DFT results

Calculations on 33R-silicon carbide with mBJ yield an effective mass of electrons of 0.50 m₀. In experiments on SiC (phase not stated), the electron mass is 0.6 m_e.